Simulation summary

Within ωB97X-D3(BJ), the reactant complex of the gas-phase oxidative addition Rh(acac) + CH3OH → RhH(CH3O)(acac) (triplet; acac: acetylacetonate) is found to have a O-H distance (bond that the reaction breaks) of 0.97 Å, a O-H Mayer bond order (bond that the reaction breaks) of 0.94, a Rh-O distance (bond that the reaction forms) of 2.28 Å, a Rh-O Mayer bond order (bond that the reaction forms) of 0.26, a Rh-H distance (bond that the reaction forms) of 2.51 Å and a Rh-H Mayer bond order (bond that the reaction forms) of 0.00.

the oxidative addition reaction MoCl₄ + H₂O → MoH(OH)Cl₄ in the gas phase was studied in ωB97X-D3(BJ), where its O-H distance (broken bond, in the product) equals 3.17 Å, its O-H Mayer bond order (broken bond, in the product) equals 0.00, its Mo-O distance (new bond in the product) equals 1.83 Å, its Mo-O Mayer bond order (new bond in the product) equals 1.23, its Mo-H distance (new bond in the product) equals 1.62 Å and its Mo-H Mayer bond order (new bond in the product) equals 0.83.

Within ωB97X-D3(BJ), the transition state of the gas-phase oxidative addition Ir(MeCp) + H2O → IrH(MeCp)(OH) (triplet channel) is found to have a O-H distance (breaking bond) of 1.34 Å, a O-H Mayer bond order (breaking bond) of 0.38, a Ir-O distance (forming bond) of 2.07 Å, a Ir-O Mayer bond order (forming bond) of 0.58, a Ir-H distance (forming bond) of 1.68 Å and a Ir-H Mayer bond order (forming bond) of 0.61.

Within ωB97X-D3(BJ), the oxidative addition reaction Rh(Me-amd)(CO)(g) + H₂O(g) → RhH(Me-amd)(OH)(CO)(g) (Me-amd: N,N'-dimethylacetamidinate) is found to have a O-H distance (broken bond, in the product) of 2.79 Å, a O-H Mayer bond order (broken bond, in the product) of 0.00, a Rh-O distance (new bond in the product) of 1.95 Å, a Rh-O Mayer bond order (new bond in the product) of 0.86, a Rh-H distance (new bond in the product) of 1.50 Å and a Rh-H Mayer bond order (new bond in the product) of 0.95.

the transition structure for NiH(OH)Cl₂ formation from NiCl₂ and H₂O by gas-phase oxidative addition (triplet channel) was studied in ωB97X-D3(BJ), where its O-H distance (breaking bond) equals 1.63 Å, its O-H Mayer bond order (breaking bond) equals 0.30, its Ni-O distance (forming bond) equals 1.77 Å, its Ni-O Mayer bond order (forming bond) equals 0.82, its Ni-H distance (forming bond) equals 1.43 Å and its Ni-H Mayer bond order (forming bond) equals 0.70.

the reactant complex of the gas-phase oxidative addition W(CO)5 + H2O → WH(OH)(CO)5 (singlet) was studied in ωB97X-D3(BJ), where its O-H distance (bond that the reaction breaks) equals 0.97 Å, its O-H Mayer bond order (bond that the reaction breaks) equals 0.96, its W-O distance (bond that the reaction forms) equals 2.36 Å, its W-O Mayer bond order (bond that the reaction forms) equals 0.29, its W-H distance (bond that the reaction forms) equals 2.88 Å and its W-H Mayer bond order (bond that the reaction forms) equals 0.00.

Within ωB97X-D3(BJ), the transition state of the gas-phase oxidative addition Ru(dmbd)(CO)2 + H2O → RuH(dmbd)(OH)(CO)2 (singlet path; dmbd: 2,3-dimethylbutadiene) is found to have a O-H distance (breaking bond) of 1.56 Å, a O-H Mayer bond order (breaking bond) of 0.23, a Ru-O distance (forming bond) of 2.14 Å, a Ru-O Mayer bond order (forming bond) of 0.62, a Ru-H distance (forming bond) of 1.59 Å and a Ru-H Mayer bond order (forming bond) of 0.63.